RPBE at r2SCAN's lattice predicts that S on O's site in bixbyite In2O3 (Ia-3) (charge 0, C1 symmetry) has a mean distance from S to 3 In neighbours (for the defect's S) of 2.399 Å.